Calculations on the aqueous cleavage of the Si-O bond of SiF-O at a corner of the cage Si4O6, whose other corners bear H (a cluster model of SiO2) by F⁻ (with 3 extra explicit water molecules and 1 M etchant, via an associative route other than the lowest route identified) with r2SCAN-D4/SMD//B3LYP-D4 (remark: this method missed its lab check) yield a Δ‡G at 25 °C (greatest increase from the reactants or any preceding local minimum) of 40.6 kJ mol⁻¹.

Calculations on aqueous-phase Si–N bond cleavage by H2O, aided by F⁻, in the SiN_x model cluster SiF3-N(SiH3)2 (etchant conc. 1 M, 3 added explicit waters, 2nd alternate to the lowest path located, associative type) with ωB97M-V/SMD//B3LYP-D4 (remark: this method missed its lab check; rough, as a constrained structure stands in for a saddle; ωB97M-V's Si-N barriers are far below those from measured etch rates) yield a Δ‡G at 25 °C (greatest increase from the reactants or any preceding local minimum) of 77.1 kJ mol⁻¹.

Calculations on the aqueous cleavage of the Si-O bond of Si(OSiH3)F2-OSiH3 (a cluster model of SiO2) by HO2⁻ (keeping its O-O bond) (3 further explicit waters, etchant at 1 mol/L, associative path) with PBE0-D3(BJ)/SMD//B3LYP-D4 (remark: this method missed its lab check) yield a free energy of activation ΔG_act (25 °C, max. rise from reactants or any prior minimum, even off-path) of 67.7 kJ mol⁻¹ and a log10(k_Eyring/s⁻¹) per bond at 25 °C with 1 mol/L etchant of 0.9.

With ωB97M-V/SMD//B3LYP-D4, we obtain for the aqueous cleavage of the Si-Br bond of SiH3-Br by HF2⁻ (3 further explicit waters, etchant at 1 mol/L, associative path) (remark: this method missed its lab check; rough, as its top isn't a saddle) a Δ‡G at 25 °C (greatest increase from the reactants or any preceding local minimum) of 28.6 kJ mol⁻¹ and a log10(k_Eyring/s⁻¹) per bond at 25 °C with 1 mol/L etchant of 7.8.

Calculations on the aqueous cleavage of the Sn-O bond of Sn(CH3)(OH)2-OSn(OH)2CH3 (a cluster model of a tin-oxo resist) by HF with H3O⁺ (extra explicit H2O: 3, etchant: 1 mol/L, preassociated, pathway: metal binds incoming ligand first) with PBE0-D3(BJ)/SMD//B3LYP-D4 (remark: this method missed its lab check; the metal has fewer neighbors than in many solids, so may react far more easily than its film; the metal may hold too few waters; ωB97M-V's barriers on metals are below measured ones; forms with a further bridge, which can be much lower, were left out) yield a Δ‡G at 25 °C (greatest increase from the reactants or any preceding local minimum) of 39.0 kJ mol⁻¹ and a log₁₀(k_TST/s⁻¹) per bond (25 °C, [preassociated etchant] = 1 M) of 6.0.

With LC-ωPBE-D3(BJ)/SMD//B3LYP-D4, we obtain for water-induced Ge–Si bond scission in aqueous GeH(SiH3)F-SiH3 (a molecular model of SiGe) (pure water, 3 explicit water molecules added, direct adduct-free alternative to the lowest pathway identified) (remark: this method missed its lab check; ωB97M-V's barriers for Ge and SiGe are far above those from measured etch rates) a Δ‡G at 25 °C (greatest increase from the reactants or any preceding local minimum) of 174.1 kJ mol⁻¹.

With r2SCAN-D4/SMD//B3LYP-D4, we obtain for the cleavage of the Ge–Ge bond in Ge(GeH3)(OH)2-GeH3 (Ge cluster model) by HCl in aqueous solution (3 extra explicit H2O, [preassociated etchant] = 1 M, direct route, no adduct) (remark: this method missed its lab check; ωB97M-V's barriers for Ge and SiGe are far above those from measured etch rates) a free energy of activation ΔG_act (25 °C, max. rise from reactants or any prior minimum, even off-path) of 123.7 kJ mol⁻¹ and a log₁₀(k_TST/s⁻¹) per bond (25 °C, [preassociated etchant] = 1 M) of -8.9.

Calculations on the aqueous cleavage of the Si-O bond of Si(OH)2-O in the ring Si(OH)2O(Si(OH)2O)3 (a cluster model of SiO2) by OH⁻ (associative pathway, 3 additional explicit waters, etchant concentration 1 mol/L) with LC-ωPBE-D3(BJ)/SMD//B3LYP-D4 (remark: this method missed its lab check) yield a Δ‡G at 25 °C (greatest increase from the reactants or any preceding local minimum) of 56.4 kJ mol⁻¹ and a log10(k_Eyring/s⁻¹) per bond at 25 °C with 1 mol/L etchant of 2.9.

Calculations on the aqueous cleavage of the Sn-O bond of Sn(OH)3-OSn(OH)3 (a cluster model of SnO2) by H3PO4 (3 further explicit waters, etchant at 1 mol/L, an alternative to the lowest path found, a path on which the metal first binds the new group) with PBE0-D3(BJ)/SMD//B3LYP-D4 (remark: this method missed its lab check; the metal has fewer neighbors than in many solids, so may react far more easily than its film; the metal may hold too few waters; ωB97M-V's barriers on metals are below measured ones; forms with a further bridge, which can be much lower, were left out) yield a Δ‡G at 25 °C (greatest increase from the reactants or any preceding local minimum) of 35.9 kJ mol⁻¹.

Calculations on Si–Si scission in Si(SiH3)(OH)2-SiH3 (Si cluster model) by HO2⁻ in water without O–O scission (associative pathway, 3 additional explicit waters, etchant concentration 1 mol/L) with ωB97M-V/SMD//B3LYP-D4 (remark: this method missed its lab check) yield a Δ‡G at 25 °C (greatest increase from the reactants or any preceding local minimum) of 25.9 kJ mol⁻¹ and a log10(k_Eyring/s⁻¹) per bond at 25 °C with 1 mol/L etchant of 8.2.

Calculations on H3PO4-induced Si–O bond scission in Si(CH3)3–OSiH3 (low-k OSG cluster model) in water (1 M etchant, +3 explicit H2O, direct reaction, no adduct formed) with ωB97M-V/C-PCM//B3LYP-D4 (remark: this method missed its lab check) yield a Δ‡G at 25 °C (greatest increase from the reactants or any preceding local minimum) of 112.3 kJ mol⁻¹ and a log10(k_Eyring/s⁻¹) per bond at 25 °C with 1 mol/L etchant of -6.9.

With ωB97M-V/C-PCM//B3LYP-D4, we obtain for Si nitride Si-N bond cleavage by OH⁻ (Si(NHSiH3)F2-NHSiH3 cluster, aqueous phase) (associative pathway, 3 additional explicit waters, etchant concentration 1 mol/L) (remark: this method missed its lab check; ωB97M-V's Si-N barriers are far below those from measured etch rates) a Δ‡G at 25 °C (greatest increase from the reactants or any preceding local minimum) of 54.2 kJ mol⁻¹ and a log10(k_Eyring/s⁻¹) per bond at 25 °C with 1 mol/L etchant of 3.3.